Computed values

Q: What does HSE06 at r2SCAN's lattice give for Cl on C's site in 4H-SiC in P63mc (4H polytype, charge +3, C3v symmetry, atom: the defect's Cl, with 4 Si as neighbours)?
A: The Einstein frequency along the stiffest axis (all other atoms fixed) is 296 cm^-1.

Task: estimate the r2SCAN result for a C-on-Al substitution next to a Si-on-Al substitution in α-Al2O3 (charge -1, C1 symmetry, atom: the defect's Si, with 3 O and 1 C as neighbours).
Answer: Einstein frequency along the stiffest axis (all other atoms fixed) 753 cm^-1, single-atom vibrational frequency along the axis of intermediate stiffness with all other atoms frozen 715 cm^-1 and single-atom vibrational frequency in the softest direction with all other atoms frozen 568 cm^-1